Calculated properties

crystal & space group & case & theory & remark & result \\
\hline
tetragonal GaAlNa & P4/nmm, no. 129 & - & DFT (PBE) & doubtful: it includes the strain energy of another functional's geometry & energy of formation -0.09 eV/atom \\
cubic double perovskite GaSr2SbO6 & - & - & RPBE & - & computed smallest direct gap 1.189 eV \\
hexagonal ordered Si0.5Sn0.5 & P63mc, no. 186 & under 4 GPa & HSE06@PBE & - & computed band gap 0.98 eV \\
tetragonal ordered Ta0.5Nb0.5Rh3 & P4/mmm, no. 123 & - & RPBE & - & density of states within about 0.2 eV of the Fermi level 0.553 states/eV per atom \\